compound & space group & system & method & ΔE_f [eV] \\
\hline
AgNCO & Cmcm & neutral Ag interstitial, 32-atom cell, from the pure elements & r²SCAN+D3(BJ)-ATM & 2.07 \\